Simulation summary

## Mo3Al (Pm-3n, cubic), vacancy-mediated migration of Bi, on the Mo sublattice, in a pair with one Mo vacancy
RPBE on r2SCAN geometries results
remark: the same calculation in r2SCAN missed its lab check; an upper bound
Q at fixed vacancy concentration: 1.91 eV